DFT results

| crystal | space group | method | result |
|---|---|---|---|
| Hf2NZn | Cmcm | DFT-r2SCAN | DOS within ~0.2 eV of EF 0.369 states/eV per atom |
| NbCo4Ag | F-43m | DFT-PBEsol | DOS within ~0.2 eV of EF 1.410 states/eV per atom; spin polarization around the Fermi energy -57.62 %; Voigt–Reuss–Hill shear modulus 96.27 GPa; aggregate Young's modulus Y (VRH) 251.0 GPa; C11 326.7 GPa; C12 156.1 GPa |
| titanite-type CaO5Si2 | - | DFT-r2SCAN | mean first-shell distance at the Si site 1.732 angstrom |
| Al3GaP3Sb | R3m | optPBE-vdW | reciprocal of the direction-averaged inverse hole effective mass 0.250 m_e |